DFT results

| compound | space group | theory | remark | result |
|---|---|---|---|---|
| rock-salt InN | Fm-3m | DFT (PBEsol) | - | modulus of rigidity (Hill average) 105.8 GPa; isotropic Young's modulus in the Voigt–Reuss–Hill (VRH) scheme 265.7 GPa; relative energy vs. the wurtzite polymorph 167.8 meV/atom; Poisson's ratio (Voigt–Reuss–Hill average) 0.256; polycrystalline longitudinal elastic wave velocity vl 6.139 km s⁻¹; aggregate shear-wave velocity VS 3.515 km s⁻¹ |
| MnGeSeTe | R3m | MACE-MPA-0 (machine-learned potential) | not the ground state | modulus of rigidity (Hill average) 17.31 GPa; isotropic Young's modulus in the Voigt–Reuss–Hill (VRH) scheme 45.82 GPa; elastic modulus C11 79.01 GPa; elastic modulus C12 35.48 GPa; elastic modulus C13 27.86 GPa; elastic modulus C33 56.99 GPa |